{"formula": "C11H16N4O5", "sg": "P21, monoclinic", "xc": "r2SCAN+rVV10", "2p-projected electron count per N site in the occupied bands": 3.8, "barycentre of the filled part of the N 2p band referenced to the valence band edge Ev [eV]": -5.76}